Calculated properties

According to r²SCAN, La3Ni2In7 (Cmmm, orthorhombic) has a lanthanum 5d density of states at the Fermi energy per eV per lanthanum atom of 0.79, a lanthanum 4f density of states at the Fermi energy per eV per lanthanum atom of 0.080, a nickel 3d density of states at the Fermi energy per eV per nickel atom of 0.55, an indium 5s density of states at the Fermi energy per eV per indium atom of 0.037 and an indium 5p density of states at the Fermi energy per eV per indium atom of 0.38.
According to r²SCAN, Ca2MgPt3Si4 (P-4m2) has a calcium 3d density of states at the Fermi energy per eV per calcium atom of 0.32, a platinum 5d density of states at the Fermi energy per eV per platinum atom of 0.27 and a silicon 3p density of states at the Fermi energy per eV per silicon atom of 0.46.